{"formula": "glassy HfAl2O5", "case": "reaction Hf-O + H2O → Hf-OH + H-O of one molecule with one Hf-O bond, one representative bond of length 2 Å between the attacked Hf (bound to 7 O) and the departing O (bound to 1 Al and 2 Hf, at 103° and 121° to the bond)", "xc": "PBE0-D3(BJ) on r²SCAN+rVV10 geometries", "remark": "not checked against measurements; a learned potential made the glass; the search is unsure in glasses with a metal", "ΔE(free molecule + empty glass → pre-reaction complex) [eV]": 0.16}
{"formula": "t-ZrO2 (space group P42/nmc) co-doped with 12.5% Gd and 6.25% Ge on cation sites plus 3.12% compensating V_O per O site", "case": "σ = 0, single SQS configuration, Zr26Gd4Ge2O62", "xc": "r²SCAN+rVV10", "remark": "the tetragonal cell is distorted, and is tetragonal only on average", "volumetric mass density [g/cm3]": 6.311, "effective polar optical phonon frequency [cm⁻¹]": 256}
{"formula": "gaseous SF5Br⁺", "case": "doublet, cation of: bromopentafluorosulfur", "xc": "ωB97X-D3(BJ)", "Hirshfeld charge of the sulfur atom [e]": 0.64, "lowest Hirshfeld (stockholder) charge at any one fluorine centre [e]": -0.02, "most positive fluorine Hirshfeld atomic charge [e]": 0.02, "Hirshfeld charge of the bromine atom [e]": 0.41, "Hirshfeld spin population on the S atom": 0.00, "minimum F atomic spin population (Hirshfeld)": 0.00}
{"formula": "zinc-blende Si0.5Ge0.5", "sg": "F-43m", "case": "B-H pair (B_Ge–H_i), an ordered alloy, charge 0, C3v symmetry, local vibrational mode: the 5th highest of 6, 2-fold degenerate, in a phonon gap", "xc": "r2SCAN", "remark": "its lab check passed, but had no case like this", "vibrational frequency in the harmonic approximation [cm⁻¹]": 282, "harmonic wavenumber with deuterium substituted for the hydrogen atom of the defect [cm⁻¹]": 274, "harmonic vibrational frequency with the defect's ¹¹B replaced by ¹⁰B [cm⁻¹]": 284}